With r²SCAN, we obtain for LaMgRhIn3 in Pmma a PDOS(E<sub>F</sub>) of lanthanum 5d orbitals per eV per atom of La of 0.64, a PDOS(E<sub>F</sub>) of lanthanum 4f orbitals per eV per atom of La of 0.079, a PDOS(E<sub>F</sub>) of rhodium 4d orbitals per eV per atom of Rh of 0.36, a PDOS(E<sub>F</sub>) of indium 5s orbitals per eV per atom of In of 0.023 and a PDOS(E<sub>F</sub>) of indium 5p orbitals per eV per atom of In of 0.38.
Calculations on ordered Sr<sub>0.5</sub>Ca<sub>0.5</sub>Zn in P4/mmm with r²SCAN yield a PDOS(E<sub>F</sub>) of strontium 4d orbitals per eV per atom of Sr of 0.80, a PDOS(E<sub>F</sub>) of calcium 3d orbitals per eV per atom of Ca of 0.55 and a PDOS(E<sub>F</sub>) of zinc 3d orbitals per eV per atom of Zn of 0.005.